First-principles data

LDA predicts that a FePt4Pd4(110) slab in I4/mmm (11.6 Å slab) has a total magnetic moment per atom of 0.55 Bohr magnetons per atom.